Calculated properties

aqueous conversion of [Ta(C6H12NO3)(OH)2] (distorted octahedral, singlet, ligand bound by 3 alcohol O and 1 amine N) to [Ta(C6H13NO3)(OH)3] (pentagonal bipyramidal, singlet, ligand bound by 2 alcohol O, 1 alcohol OH and 1 amine N, protonated at coordinated alcohol O), balanced by liquid water; ligand, in any protonation state: triethanolamine by LC-ωPBE-D3(BJ)/SMD//B3LYP-D4 with no outer waters (remark: not checked against measurements) → standard ΔG at 25 °C 31.3 kJ mol⁻¹
the aqueous conversion of [Zr(C4H4O5)(H2O)5]²⁺ (distorted capped trigonal prismatic, singlet, ligand bound by 1 alcohol O and 1 carboxyl O, protonated at carboxyl O) to [Zr(C4H4O5)(H2O)6]²⁺ (dodecahedral, singlet, ligand bound by 1 alcohol O and 1 carboxyl O, protonated at carboxyl O), balanced by liquid water; ligand, in any protonation state: L-malate by PBE0-D3(BJ)/SMD//B3LYP-D4 with no outer waters (remark: not checked against measurements) → standard ΔG at 25 °C 11.1 kJ mol⁻¹
aqueous conversion of [Cd(C3H2O4)(OH)(H2O)3]⁻ (distorted trigonal bipyramidal, singlet, ligand bound by 1 carboxyl O) to [Cd(C3H2O4)(OH)(H2O)2]⁻ (tetrahedral, singlet, ligand bound by 1 carboxyl O), balanced by liquid water; ligand, in any protonation state: malonate by PBE0-D3(BJ)/SMD//B3LYP-D4 with no outer waters (remark: not checked against measurements) → standard ΔG at 25 °C -4.9 kJ mol⁻¹
reaction [NbOBr(OH)₂(H₂O)₂] (distorted octahedral, S = 0) → [NbOBr(OH)₂(H₂O)] (trigonal bipyramidal, S = 0) in water, any H2O consumed or released counted as liquid water by ωB97M-V/SMD//B3LYP-D4 with no outer waters (remark: not checked against measurements) → standard ΔG at 25 °C 16.1 kJ mol⁻¹
the aqueous conversion of [Pb(C2H3O2)(OH)(H2O)] (roughly seesaw, singlet, ligand bound by 2 carboxyl O) to [Pb(C2H3O2)(OH)] (trigonal pyramidal, singlet, ligand bound by 2 carboxyl O), balanced by liquid water; ligand, in any protonation state: acetate by LC-ωPBE-D3(BJ)/SMD//B3LYP-D4 with no outer waters (remark: not checked against measurements) → standard ΔG at 25 °C -3.5 kJ mol⁻¹
aqueous conversion of [Y(SO4)(OH)(H2O)6] (dodecahedral, singlet, ligand bound by 1 sulfuryl O) to [Y(SO4)(OH)(H2O)4] (capped trigonal prismatic, singlet, ligand bound by 2 sulfuryl O), balanced by liquid water; ligand, in any protonation state: sulfate by ωB97M-V/SMD//B3LYP-D4 with 12 explicit outer waters and a learned potential's vibrations (remark: not checked against measurements; unsure by about 10 kJ/mol) → standard ΔG at 25 °C 28.0 kJ mol⁻¹
aqueous conversion of [Ag(C3H2O4)2]³⁻ (linear, singlet, ligand bound by 2 carboxyl O) to [Ag(C3H2O4)2]³⁻ (seesaw, singlet, ligand bound by 4 carboxyl O), ligand, in any protonation state: malonate by ωB97M-V/SMD//B3LYP-D4 with no outer waters (remark: not checked against measurements) → standard ΔG at 25 °C 1.4 kJ mol⁻¹
aqueous conversion of [Zn(C10H13N2O8)]⁻ (distorted octahedral, singlet, ligand bound by 2 amine N and 4 carboxyl O, protonated at carboxyl O) to [Zn(C10H13N2O8)(H2O)]⁻ (octahedral, singlet, ligand bound by 2 amine N and 3 carboxyl O, protonated at carboxyl O), balanced by liquid water; ligand, in any protonation state: ethylenediaminetetraacetate by r2SCAN-D4/SMD//B3LYP-D4 with no outer waters (remark: not checked against measurements) → standard ΔG at 25 °C 11.6 kJ mol⁻¹
aqueous conversion of [Mn(H2PO4)(H2O)5]²⁺ (octahedral, quintet, ligand bound by 1 phosphoryl O, protonated at phosphoryl O ×2) to [Mn(H3PO4)(OH)(H2O)4]²⁺ (octahedral, quintet, ligand bound by 1 phosphoryl O, protonated at phosphoryl O ×3), balanced by liquid water; ligand, in any protonation state: phosphate by PBE0-D3(BJ)/SMD//B3LYP-D4 with no outer waters (remark: not checked against measurements) → standard ΔG at 25 °C 1.8 kJ mol⁻¹
aqueous conversion of [Fe(C4H2O4)(H2O)4]⁺ (octahedral, sextet, ligand bound by 2 carboxyl O) to [Fe(C4H3O4)(OH)(H2O)3]⁺ (octahedral, sextet, ligand bound by 2 carboxyl O, protonated at carboxyl O), balanced by liquid water; ligand, in any protonation state: maleate by ωB97M-V/SMD//B3LYP-D4 with no outer waters (remark: not checked against measurements) → standard ΔG at 25 °C 6.3 kJ mol⁻¹
aqueous conversion of [Hg(C3H2O4)(OH)(H2O)]⁻ (T-shaped, singlet, ligand bound by 1 carboxyl O) to [Hg(C3H2O4)(OH)]⁻ (T-shaped, singlet, ligand bound by 2 carboxyl O), balanced by liquid water; ligand, in any protonation state: malonate by LC-ωPBE-D3(BJ)/SMD//B3LYP-D4 with no outer waters (remark: not checked against measurements) → standard ΔG at 25 °C -1.1 kJ mol⁻¹
aqueous conversion of [Co(C3H2O4)(OH)(H2O)3] (octahedral, singlet, ligand bound by 2 carboxyl O) to [Co(C3H2O4)(OH)(H2O)3] (octahedral, quintet, ligand bound by 2 carboxyl O), ligand, in any protonation state: malonate by LC-ωPBE-D3(BJ)/SMD//B3LYP-D4 with no outer waters (remark: not checked against measurements) → standard ΔG at 25 °C 20.3 kJ mol⁻¹
aqueous conversion of [Ce(C2H4NO2)2(OH)(H2O)3] (dodecahedral, doublet, ligand bound by 2 amine N and 2 carboxyl O) to [Ce(C2H4NO2)2(OH)(H2O)2] (pentagonal bipyramidal, doublet, ligand bound by 2 amine N and 2 carboxyl O), balanced by liquid water; ligand, in any protonation state: glycinate by PBE0-D3(BJ)/SMD//B3LYP-D4 with no outer waters (remark: not checked against measurements) → standard ΔG at 25 °C -8.3 kJ mol⁻¹
aqueous conversion of [Fe(C6H12NO4)(H2O)2]²⁺ (distorted octahedral, sextet, ligand bound by 2 alcohol OH, 1 amine N and 1 carboxyl O, protonated at coordinated alcohol O ×2) to [Fe(C6H13NO4)(OH)(H2O)4]²⁺ (octahedral, sextet, ligand bound by 1 carboxyl O, protonated at alcohol O ×2 and amine N), balanced by liquid water; ligand, in any protonation state: bicinate by r2SCAN-D4/SMD//B3LYP-D4 with no outer waters (remark: not checked against measurements) → standard ΔG at 25 °C -1.0 kJ mol⁻¹
the aqueous conversion of [Y(C6H4O7)(H2O)5]⁻ (square antiprismatic, singlet, ligand bound by 1 alcohol O and 2 carboxyl O) to [Y(C6H5O7)(OH)(H2O)4]⁻ (dodecahedral, singlet, ligand bound by 1 alcohol OH and 2 carboxyl O, protonated at coordinated alcohol O), balanced by liquid water; ligand, in any protonation state: citrate by ωB97M-V/SMD//B3LYP-D4 with 12 explicit outer waters and a learned potential's vibrations (remark: not checked against measurements; unsure by about 10 kJ/mol) → standard ΔG at 25 °C 10.0 kJ mol⁻¹
aqueous conversion of [Ru(HO2)3(H2O)3]⁺ (distorted octahedral, singlet, ligand bound by 3 O, protonated at O ×3) to [Ru(HO2)3(H2O)2]⁺ (trigonal bipyramidal, singlet, ligand bound by 3 O, protonated at O ×3), balanced by liquid water; ligand, in any protonation state: peroxide by PBE0-D3(BJ)/SMD//B3LYP-D4 with no outer waters (remark: not checked against measurements; a structure keeps a stray imaginary mode) → standard ΔG at 25 °C -7.6 kJ mol⁻¹
aqueous conversion of [Mn(C2HO4)(H2O)4]⁺ (octahedral, sextet, ligand bound by 2 carboxyl O, protonated at carboxyl O) to [Mn(C2HO4)(H2O)5]⁺ (octahedral, sextet, ligand bound by 1 carboxyl O, protonated at carboxyl O), balanced by liquid water; ligand, in any protonation state: oxalate by ωB97M-V/SMD//B3LYP-D4 with 12 explicit outer waters and a learned potential's vibrations (remark: not checked against measurements; unsure by about 10 kJ/mol) → standard ΔG at 25 °C 2.0 kJ mol⁻¹
aqueous conversion of [Mo(H3SiO4)(OH)3(H2O)] (trigonal bipyramidal, triplet, ligand bound by 1 O, protonated at O ×3) to [Mo(H3SiO4)(OH)3(H2O)2] (octahedral, triplet, ligand bound by 1 O, protonated at O ×3), balanced by liquid water; ligand, in any protonation state: silicate by LC-ωPBE-D3(BJ)/SMD//B3LYP-D4 with no outer waters (remark: not checked against measurements) → standard ΔG at 25 °C 5.7 kJ mol⁻¹
aqueous conversion of [Co(C5H7O2)2(H2O)2] (octahedral, quartet, ligand bound by 4 carbonyl O) to [Co(C5H7O2)2] (tetrahedral, quartet, ligand bound by 4 carbonyl O), balanced by liquid water; ligand, in any protonation state: acetylacetonate by r2SCAN-D4/SMD//B3LYP-D4 with no outer waters (remark: not checked against measurements) → standard ΔG at 25 °C 8.9 kJ mol⁻¹
aqueous conversion of [Hf(C9H6NO)(OH)(H2O)5]²⁺ (dodecahedral, singlet, ligand bound by 1 phenolic O and 1 ring N) to [Hf(C9H7NO)(OH)2(H2O)4]²⁺ (capped trigonal prismatic, singlet, ligand bound by 1 phenolic O, protonated at ring N), balanced by liquid water; ligand, in any protonation state: 8-hydroxyquinolinate by r2SCAN-D4/SMD//B3LYP-D4 with no outer waters (remark: not checked against measurements) → standard ΔG at 25 °C -5.0 kJ mol⁻¹
aqueous conversion of [Ca(C2H4O7P2)(H2O)5]²⁻ (capped octahedral, singlet, ligand bound by 2 phosphoryl O, protonated at alcohol O) to [Ca(C2H4O7P2)(H2O)5]²⁻ (pentagonal bipyramidal, singlet, ligand bound by 2 phosphoryl O, protonated at alcohol O), ligand, in any protonation state: 1-hydroxyethane-1,1-diphosphonate by ωB97M-V/SMD//B3LYP-D4 with 12 explicit outer waters and a learned potential's vibrations (remark: not checked against measurements; unsure by about 10 kJ/mol) → standard ΔG at 25 °C 9.0 kJ mol⁻¹
aqueous conversion of [Ce(C6H4NO2)(H2O)7]²⁺ (capped square antiprismatic, doublet, ligand bound by 1 carboxyl O and 1 ring N) to [Ce(C6H4NO2)(H2O)8]²⁺ (capped square antiprismatic, doublet, ligand bound by 1 carboxyl O), balanced by liquid water; ligand, in any protonation state: picolinate by ωB97M-V/SMD//B3LYP-D4 with 12 explicit outer waters and a learned potential's vibrations (remark: not checked against measurements; unsure by about 10 kJ/mol) → standard ΔG at 25 °C 5.0 kJ mol⁻¹
aqueous conversion of [Bi(NH2OH)(OH)(H2O)6]²⁺ (distorted dodecahedral, singlet, ligand bound by 1 amine N, protonated at O on N) to [Bi(NH2OH)(OH)(H2O)4]²⁺ (octahedral, singlet, ligand bound by 1 O on N, protonated at amine N), balanced by liquid water; ligand, in any protonation state: hydroxylamine by ωB97M-V/SMD//B3LYP-D4 with no outer waters (remark: not checked against measurements) → standard ΔG at 25 °C -20.3 kJ mol⁻¹
aqueous conversion of [Cr(C2H6NO)(H2O)4]²⁺ (octahedral, quartet, ligand bound by 1 alcohol O and 1 amine N) to [Cr(C2H7NO)(OH)(H2O)4]²⁺ (octahedral, quartet, ligand bound by 1 alcohol O, protonated at amine N), balanced by liquid water; ligand, in any protonation state: ethanolamine by PBE0-D3(BJ)/SMD//B3LYP-D4 with no outer waters (remark: not checked against measurements) → standard ΔG at 25 °C 10.5 kJ mol⁻¹